First-principles data

LaRu2GeSi [I4mm] / PBEsol+DMFT / largest lasting moment of a d shell in the paramagnet: 0.052 μB / largest instantaneous moment of a d shell: 1.450 μB / mass enhancement of the quasiparticles: 1.083
Hf3MoCN3 [Pm-3m] / PBEsol+DMFT / largest lasting moment of a d shell in the paramagnet: 0.702 μB / largest instantaneous moment of a d shell: 1.779 μB / mass enhancement of the quasiparticles: 1.559
Mn2Al [I4/mcm] / PBEsol+DMFT (remark: not the ground state) / largest lasting moment of a d shell in the paramagnet: 0.739 μB / largest instantaneous moment of a d shell: 2.148 μB / mass enhancement of the quasiparticles: 1.862
HfTiN2S [I4mm], -1% biaxial strain in the (001) plane / PBEsol+DMFT / largest lasting moment of a d shell in the paramagnet: 0.073 μB / largest instantaneous moment of a d shell: 1.326 μB
Mg3Mn3Se4Te2 [P3m1], +3% biaxial strain in the (0001) plane, other dimensions held / PBEsol+DMFT (remark: not the ground state) / largest lasting moment of a d shell in the paramagnet: 4.857 μB / largest instantaneous moment of a d shell: 4.871 μB
VSTe [P3m1], on the lattice of SnSTe / PBEsol+DMFT / largest lasting moment of a d shell in the paramagnet: 1.621 μB / largest instantaneous moment of a d shell: 2.299 μB / mass enhancement of the quasiparticles: 3.074
GeMo2Sb2Si [P-4m2, no. 115] / PBEsol+DMFT / largest lasting moment of a d shell in the paramagnet: 0.284 μB / largest instantaneous moment of a d shell: 1.763 μB / mass enhancement of the quasiparticles: 1.197
WTiC2 (tungsten titanium carbide) [Amm2, no. 38] / PBEsol+DMFT / largest lasting moment of a d shell in the paramagnet: 0.095 μB / largest instantaneous moment of a d shell: 1.510 μB / mass enhancement of the quasiparticles: 1.059
intermetallic MnPd3 [Pm-3m, no. 221], constrained to the MnNi3 lattice / PBEsol+DMFT / largest lasting moment of a d shell in the paramagnet: 3.497 μB / largest instantaneous moment of a d shell: 3.666 μB
CoAu2CuSn2 [Immm], +1.5% uniaxial strain along [100], other dimensions held / PBEsol+DMFT (remark: not the ground state) / largest lasting moment of a d shell in the paramagnet: 0.662 μB / largest instantaneous moment of a d shell: 1.506 μB / mass enhancement of the quasiparticles: 1.741
MnZrF6 (manganese zirconium fluoride) [Fm-3m, no. 225], constrained to the MnTiF6 lattice / PBEsol+DMFT / largest lasting moment of a d shell in the paramagnet: 4.883 μB / largest instantaneous moment of a d shell: 4.894 μB
alpha-BiFeO3 / PBEsol+DMFT / largest lasting moment of a d shell in the paramagnet: 4.686 μB / largest instantaneous moment of a d shell: 4.715 μB